[r2SCAN+rVV10] Si0.5Ge0.5(100)-(2×1) with its dimer atoms each bearing one Cl, etch step (*GeCl)(*Si)2SiCl + H(g) → (*Si)2SiHCl + *GeCl• (H• breaking the Si-Ge dimer bond, from the Si side), site Si initially bonded to Cl (2.05 Å), Si (2.35 Å), Si (2.36 Å) and Ge (2.47 Å), 1.22 nm² cell (remark: one random arrangement of the alloy): d(Si–H) of the new bond in the product = 1.49 Å